Computed values

crystal  symmetry  case  functional  result
I6PtRa  #15  gap: HSE06, wavelength: 589, thickness: 500  an independent-particle absorption spectrum (r²SCAN+rVV10, shifted to HSE06's gap)  calculated offset of the absorption edge above Eg 0.40 eV; difference in optical absorption threshold between polarizations 0.20 eV; absorption coefficient at 589 nm 21.68 per μm; photovoltaic efficiency limit for an absorber thickness of 500 nm 21.5 %; index of refraction at 589 nm 3.91; birefringence Δn at 589 nm 0.992
In2P2Sr  #194  gap: G0W0, wavelength: 589, thickness: 500  an independent-particle absorption spectrum (r²SCAN, shifted to G0W0's gap)  calculated offset of the absorption edge above Eg 0.24 eV; index of refraction at 589 nm 3.60; birefringence Δn at 589 nm 0.146